Simulation summary

Crystal & Space group & System & Theory & Remark & Axial hyperfine parameter b of ⁹¹Zr (defined by A∥ = a + 2b) [MHz] \\
\hline
monoclinic zirconium oxide & P2$_1$/c & Nb-H pair (Nb$_{\mathrm{Zr}}$–H$_{\mathrm{i}}$), charge -1, spin 1/2, about C1 symmetry, nucleus: Zr with 7 O at 2.07 to 2.27 Å, 3.53 Å from the atom with the most spin & r2SCAN on HSE06 geometries & hardly checked against measurements for such a metal; the isotropic part lacks core polarization; in a test radical the isotropic part was over 25% off the all-electron value & 0.24 \\